First-principles data

hexagonal Ti (P6$_3$/mmc), interstitial nitrogen at the prism-plane ⟨a⟩-type edge dislocation, b = 1/3⟨11-20⟩, ξ ∥ [0001], gliding on (1$\bar{1}$00), periodic images of the defect 9.2 Å apart along the line by DFT (PBEsol) -> nearest-neighbor distance of N at the dislocation core 2.04 Å, Loewdin partial charge of the nitrogen atom at the dislocation core -0.78 e, distance from the dislocation core center to the most stable site 6.8 Å, excess Voronoi volume of its most stable site in the clean dislocation core 4.0 %
cubic SiC (F$\bar{4}$3m), N dopant on the Si sublattice at the C-core Lomer dislocation (pure edge), Burgers vector 1/2⟨110⟩, line along ⟨110⟩, glide plane (001), core structure: 5/7 ring, one defect per 12.3 Å of line by DFT (r2SCAN) (remark: the crystal between the cell's cores is strongly sheared) -> nearest-neighbor distance of N in bulk, q = +1 1.68 Å, Lowdin charge of N, bulk defect in charge state +1 0.04 e